Computed values

compound, symmetry, system, theory, remark, result
AlRuNbMg(110) slab, #216, 13.3 Å thin film, HSE06 hybrid DFT, doubtful: it includes the strain energy of another functional's geometry, surface formation energy 2.10 J/m2
Zn7BeTe8, #38, "Hg on the Zn site (HgZn) (site 1 of 4), substitution level 1/14", PET-MAD-S 1.6 (machine-learned potential), -, substitutional energy 0.88 eV
high-pressure clinoenstatite (MgSiO3), C2/c, "Ga substituting for Mg (site 1 of 2), 1 in 12", GGA-PBEsol, -, substitutional energy 4.83 eV
NaKRbSb(110) slab, #216, 14.4 Å thin film, HSE06 hybrid DFT, -, CBM depth below vacuum 1.59 eV